DFT results

chalcopyrite AgInS2 (space group I-42d), (110) surface, 4.1 Å film by DFT-PBEsol => surface formation energy 0.35 J m⁻²
TiSn2S4Se2 (space group Cm), sheet, 2 layers by rVV10 (remark: doubtful) => EA 6.02 eV